1. ordered Hf0.25Zr0.75S2 in C2/m: r2SCAN+D3(BJ) lattice parameter a 24.22 Å, cell length b 3.658 Å, unit-cell edge length c 6.333 Å, mass density 4.345 g/cm3, ⟨dNN⟩ 2.551 Å, interaxial angle β in the conventional cell 105.2 deg
2. rhodium zinc antimonide Rh3Zn2Sb in P-3m1: PET-OMAD-S (machine-learned potential) formation energy per atom -0.45 eV/atom